We ran r2SCAN+rVV10//rev-vdW-DF2 on NHNH* dissociation to NHN* + H* at the (0001) surface of ruthenium (remark: not checked against measurements) and found that its energy of reaction with all species adsorbed separately is -0.22 eV.